Within r2SCAN+D3(BJ), a free-standing 2D crystal of gallium telluride (GaTe) [R3m, #160] (3 layers) is found to have an energy of cleavage of 0.26 J m-2. A free-standing 2D crystal of 2H β-gallium selenide (2 layers) was studied in PBE+D3(BJ), where its energy of cleavage equals 0.30 J m-2. A free-standing 2D crystal of HgPbTe₂ [P3m1, #156] (1 layer) was studied in r2SCAN+D3(BJ), where its energy of cleavage equals 0.27 J m-2. A free-standing 2D crystal of 10H-lead(II) iodide [P3m1, #156] (3 layers) was studied in PBE+D3(BJ), where its energy of cleavage equals 0.20 J m-2. A sheet of ZrSnSe4 [P2/m] (2 layers) was studied in PBE+D3(BJ), where its energy of cleavage equals 0.41 J m-2. A free-standing 2D crystal of MoSnS₂Se₂ [Cm, #8] (1 layer) was studied in PBE+D3(BJ), where its energy of cleavage equals 0.51 J m-2. Within rVV10, a sheet of SnGeSe2 [Pmc21] (3 layers) is found to have an energy of cleavage of 0.56 J m-2. Within MACE-MPA-0+D3(BJ) (machine-learned potential), a free-standing 2D crystal of Bi₃SbSeTe₅ [Cm, #8] (1 layer) is found to have an energy of cleavage of 0.45 J m-2. Within PBE+D3(BJ), a free-standing 2D crystal of Bi₃Se₄ [R3̄m, #166] (2 layers) is found to have an energy of cleavage of 0.40 J m-2. Within DFT-LDA, a free-standing 2D crystal of GaCuI₄ [C2/m, #12] (1 layer) is found to have an energy of cleavage of 0.14 J m-2. A free-standing 2D crystal of zirconium pentatelluride (ZrTe₅) [Cmcm, #63] (2 layers) was studied in PET-MAD-S 1.6+D3(BJ) (machine-learned potential), where its energy of cleavage equals 0.29 J m-2. Within PBE+D3(BJ), a free-standing 2D crystal of titanium disulfide (TiS₂) [P3̄m1, #164] (2 layers) is found to have an energy of cleavage of 0.56 J m-2.